Simulation summary

Compound & Space group & Case & Method & Result \\
\hline
BaAg2Hg2O4 & P4/nbm, #125 & n-type conduction & HSE06 with spin–orbit coupling & thermopower S with 1e+18 carriers/cm³ at 900 K -494 μV K⁻¹; thermopower S with 1e+19 carriers/cm³ at 900 K -298 μV K⁻¹; thermopower S with 1e+20 carriers/cm³ at 900 K -126 μV K⁻¹ \\
CuSO4 & Pnma, #62 & - & DFT-r2SCAN & specific heat cv at 298 K 0.613 J/g·K \\